crystal & space group & system & method & result \\
\hline
CaLaCu4 & Imm2 & - & r2SCAN & ΔEf -0.1 eV atom⁻¹ \\
cubic BP & - & Be_B & the study of a defect (r2SCAN, against HSE06's band edges) & E_f(defect) at EF = (EV + EC)/2 for the most favorable chemical potentials 0.82 eV \\
Ba3ZnNb2O9 & P-3m1 & neutral O vacancy & r2SCAN & vacancy-induced change in total magnetic moment 0.00 μB \\
Hf4CoAg & F-43m & - & r2SCAN & compression modulus 134 GPa \\
As1 Fe2 La1 N1 & Cmcm & - & r2SCAN & ΔEf -0.8 eV atom⁻¹ \\
B1 Cs1 Li2 S3 & Pnma & - & r2SCAN+rVV10 & magnetic moment 0.0 μB per atom \\
As1 Be1 Ge1 P1 & Cc & - & HSE06 & p-type Fermi surface complexity factor calculated with the HSE06 hybrid functional 1.3; minimum effective mass of holes over all directions at the HSE06 level 0.17 m0; largest eigenvalue of the HSE06 hole effective mass tensor 0.87 m0; HSE06 minimum direct VB1–VB2 splitting near the VBM 0.04 eV; assured HSE06 complexity factor for holes 1.3; assured hole density-of-states effective mass (HSE06) 0.39 m0 \\
TiTaC2 & R-3m & - & r2SCAN & elongation of the equilibrium morphology 1; flatness of the equilibrium crystal habit 1; relative area of the most exposed facet family in the Wulff construction 100 %; Wulff-averaged surface energy 1.70 J/m^2; E_form (5 nm NP) -0.728 eV atom⁻¹; degree of sphericity of the equilibrium crystal habit 0.81 \\
gamma-brass Ni₂Zn₁₁ & - & - & PBEsol & modulus of rigidity 53 GPa; Young's modulus E 139 GPa \\
TiV₂ intermetallic & I4/mmm & - & r2SCAN+rVV10 & ΔEf 0.0 eV atom⁻¹ \\
Ba1 O4 Te1 & P2₁/c & neutral V_O, O-rich limit & r2SCAN & defect formation energy 2.0 eV \\
hexagonal La2O3 & P-3m1 & (01-12) surface & r2SCAN+rVV10 & surface energy per unit area 1.1 J/m^2 \\
Fe5IrSi2 & P-4m2 & - & r2SCAN & magnetic moment 1.5 μB per atom \\
MgSbS2Cl & C2/m & - & r2SCAN+rVV10 & volume 22 Å3/atom \\
Ti₂W intermetallic & P-3m1 & spin-paired calculation & r2SCAN & ρ 9.50 g/cc; density of states at the Fermi energy 1.371 per eV per atom \\
Cs7 Ge4 Hg4 Ra1 Te16 & F222 & - & HSEsol & magnetic moment 0.0 μB per atom \\